DFT results

We ran r2SCAN on Fe4 Si3 Ti1 (P4/mmm) (-1% biaxial strain in the (001) plane) and found that its mean atomic volume is 10.6 A^3/atom. When Co2 Ge2 Hf1 Ni1 (P-4m2) is calculated with PBEsol, the mean atomic volume is 13.8 A^3/atom.